First-principles data

* Hf₂Ti₂In (Immm): TPSS (remark: doubtful: it includes the strain energy of another functional's geometry) mixing energy relative to Ti₄In and Hf₄In in the Immm structure -0.646 meV per atom